{"formula": "In4GaP3Sb2", "sg": "Imm2, #44", "xc": "DFT (r2SCAN)", "formation energy [eV per atom]": -0.28}